r²SCAN run on ScGe2 [Cmcm], at 300 K (remark: metallic, and in good metals electrons carry most of the heat; the lattice part leaves out scattering by electrons, so may be too high) finished: electronic thermal conductivity by Wiedemann Franz at 300 K = 38 W/(m K), lattice thermal conductivity (a) = 7.9 W/(m K), lattice thermal conductivity (b) = 3.8 W/(m K), lattice thermal conductivity (c) = 9.1 W/(m K)
r2SCAN+SOC run on TlAgS [Pnma] (remark: The undoped crystal's own electrons and holes change the coefficient by 10 μV/K or more up to 10¹⁸ per cm³ at 600 K and up to 10¹⁹ at 900 K, and the second set's often at heavier doping and lower temperature too. Those values, of which some even have their sign reversed, hang on the gap, and on giving electrons and holes the same relaxation time. r2SCAN usually makes a gap too narrow. HSE06 gives these bands a gap of 0.98 eV) finished: undoped conductivity over relaxation time (300 K) = 4.3e-05 ×10¹⁸ per Ω m s, undoped conductivity over relaxation time (600 K) = 0.025 ×10¹⁸ per Ω m s, undoped conductivity over relaxation time (900 K) = 0.27 ×10¹⁸ per Ω m s